Calculated properties

gaseous YCl3(NH3), name: amminetrichloroyttrium by ωB97M-V//ωB97X-D3(BJ) → Y-centred 5s character of the orbital holding the additional electron in the structurally relaxed anion 34 %, Y-centred 4d character of the orbital holding the additional electron in the structurally relaxed anion 31 %, fraction of the excess-electron orbital not spanned by the occupied free-atom shells at the anion equilibrium geometry 27 %, r_rms of the extra electron's orbital in the relaxed anion 2.5 Å
Os–Pb pair (neutral atoms, isolated), lowest electronic state found, unrestricted calculation by scalar-relativistic r2SCAN → ⟨S²⟩ at 0.45 Å 3.00, ⟨S²⟩ at 0.5 Å 2.00, ⟨S²⟩ at 0.6 Å 0.00, ⟨S²⟩ at 0.7 Å 0.00, ⟨S²⟩ at 0.8 Å 0.00, ⟨S²⟩ at 0.9 Å 0.00